Calculated properties

Experiment gives unstrained FePt3 (Cu3Au type, Pm-3m) an ordered moment of 3.3 μB (for Fe, 0 K, saturation moment). According to r2SCAN+rVV10, L12 FePt3 (Pm-3m) (+1.6% biaxial strain in the (001) plane, other dimensions held) (remark: not the ground state) has a DOS near E<sub>F</sub> (about ±0.2 eV) of 0.750 states/eV per atom, an average Fermi velocity of 4.133 10⁵ m/s, a spin polarization near E<sub>F</sub> of -25.76 % and a maximum local spin moment of 3.547 μ_B.